formula & space group & system & functional & calculated E_g (direct) [eV] \\
\hline
Te2Se & R3m & at 1 GPa & EV93 & 0.820 \\
BiAs7S12 & #6 & ε_biax = +1.6% in the (010) plane & HSE06+D3(BJ) & 1.711 \\
AuInGeS4 & #82 & - & B1WC & 2.054 \\
C4H7BrINS2 & #9 & - & M08-HX & 5.974 \\
ordered Zr0.25Ti0.75S2 & #166 & - & r2SCAN+D3(BJ) & 0.310 \\
AgCd2AlS4 & I-42m & - & TASK & 2.821 \\
LuTaSe4 & P2/c & - & HSE12s & 1.221 \\
BaPtO3 & P6322 & - & r2SCAN & 2.457 \\